First-principles data

According to MACE-MPA-0 (machine-learned potential), orthorhombic ordered MgInI0.5Br1.5Cl (space group Fmmm, No. 69) (remark: doubtful: the cell and its end members may not have kept one structure) has an energy of mixing from MgInBr2Cl and MgInI2Cl in the P4/mmm structure of 4.436 meV/atom. At the hybrid DFT (HSE06) level, orthorhombic MgInIBrCl (space group Pmmm, No. 47) (remark: doubtful: the cell and its end members may not have kept one structure) shows an energy of mixing from MgInBr2Cl and MgInI2Cl in the P4/mmm structure of 3.289 meV/atom.